Compound	System	Functional	Energy separation of the two lowest-lying electronic configurations found at an internuclear distance of 2 Å [eV]	Energy separation of the two lowest-lying electronic configurations found at an internuclear distance of 2.2 Å [eV]	Energy separation of the two lowest-lying electronic configurations found at an internuclear distance of 2.4 Å [eV]
an isolated pair of neutral Ta and Pb atoms	lowest electronic state found	scalar-relativistic r2SCAN	0.24	0.21	0.06